Simulation summary

Crystal, Space group, System, Theory, Energy difference ΔE with respect to the I41md phase [meV per atom]
PtHfO4, Cmmm, started as Cmmm, r2SCAN+D3(BJ), -18.60